{"formula": "zinc blende ZnS", "sg": "#216", "case": "(001) plane strained biaxially by +1.5%", "xc": "PBEsol", "remark": "doubtful", "mean in-plane normal stress in the tension-positive convention [GPa]": 1.111}